Computed values

| compound | symmetry | system | method | result |
|---|---|---|---|---|
| BaMgSeSO8 | #146 | - | r²SCAN | hole effective mass (harmonic mean over directions) 2.832 m_0; Voigt–Reuss–Hill shear modulus 35.29 GPa; VRH Young's modulus 87.35 GPa; ΔH_mix relative to BaMgS2O8 (R-3) and BaMgSe2O8 (R-3) 4.593 meV per atom; Poisson's ratio (Voigt–Reuss–Hill average) 0.238; polycrystalline longitudinal sound velocity 4.941 km s⁻¹ |
| ordered In0.8Al0.2P0.2Sb0.8 | #8 | Sn_{In} center (site 2 of 4), 1-in-12 replacement | GAM | theoretical occupied-unoccupied gap 0.000 eV |